Computed values

* clean ruthenium (0001) surface, ordered monolayer of the carboxylic acid C19H38O2 (R-COOH → RCOO* + ½ H2, R = octadecyl), 3.97 molecules per nm², 1 per cell: rev-vdW-DF2 number of gauche bonds in the tails 0 per cell, mean number of bonds to the surface 2 per molecule, mean bond length from the molecule's O to the surface's Ru 2.10 Å
* clean cobalt (0001) surface, ordered monolayer of the phosphonic acid C18H39O3P (R-PO(OH)2 → RPO3H* + ½ H2, R = octadecyl), 4.76 molecules per nm², 1 per cell: rev-vdW-DF2 number of gauche bonds in the tails 0 per cell, mean number of bonds to the surface 3 per molecule, mean bond length from the molecule's O to the surface's Co 2.14 Å
* bare WC(0001), ending in W, ordered monolayer of the thiol C10H5F17S (R-SH → RS* + ½ H2, R = 1H,1H,2H,2H-perfluorodecyl), 2.28 molecules per nm², 1 per cell: rev-vdW-DF2 number of gauche bonds in the tails 0 per cell, mean number of bonds to the surface 3 per molecule, mean bond length from the molecule's S to the surface's W 2.53 Å
* OH-saturated 4H-SiC(0001), each outermost Si carrying one OH, ordered monolayer of the aminosilane C8H21NSi (O-H* + R-SiMe2(NMe2) → O-SiMe2R* + HNMe2, R = butyl), 3.05 molecules per nm², 1 per cell: rev-vdW-DF2 (remark: on the hexagonally stacked one of this polytype's two terraces; the reference surface relaxed to a lower form) number of gauche bonds in the tails 0 per cell, mean number of bonds to the surface 1 per molecule, bond length from the molecule's Si to the surface's O 1.70 Å